DFT results

formula & symmetry & theory & reflectance at a wavelength of 450 nm [%] & reflectance at a wavelength of 550 nm [%] & reflectance at a wavelength of 633 nm [%] & reflectance at a wavelength of 650 nm [%] \\
\hline
Sn$_4$Cu$_2$TiHf & No. 99 & r²SCAN & 55 & 55 & 56 & 56 \\
Al$_3$AuPtNiZr$_3$ & No. 174 & r²SCAN & 51 & 54 & 55 & 55 \\
Hf$_5$Ge$_3$B & No. 193 & r²SCAN & 50 & 48 & 44 & 44 \\
In$_2$PtLi & No. 225 & r²SCAN & 49 & 46 & 38 & 40 \\
TiCoRuSi & F-43m & r²SCAN & 54 & 46 & 43 & 44 \\
AlGd$_3$O & No. 221 & r²SCAN & 50 & 55 & 62 & 62 \\
Al$_3$Zn$_4$Ag$_2$ & No. 156 & r²SCAN & 87 & 88 & 88 & 88 \\
NbMoCr4 & F-43m & r²SCAN & 63 & 63 & 64 & 64 \\
Heusler SnPd$_2$Tb & - & r²SCAN & 24 & 53 & 55 & 56 \\
Ag$_3$La$_2$Ca & No. 123 & r²SCAN & 42 & 52 & 55 & 56 \\
MoW$_8$ & No. 139 & r²SCAN & 52 & 56 & 55 & 55 \\
Sn$_2$Ni$_2$Ba & No. 12 & r²SCAN & 34 & 46 & 52 & 53 \\
InCuIr$_2$B & No. 123 & r²SCAN & 38 & 43 & 44 & 44 \\
In$_3$Sc$_4$Ge & No. 25 & r²SCAN & 42 & 46 & 44 & 43 \\
ZnAg$_3$Pd$_4$ & No. 139 & r²SCAN & 55 & 60 & 61 & 61 \\
WPd6Cu & P4/mmm & r²SCAN & 64 & 67 & 69 & 69 \\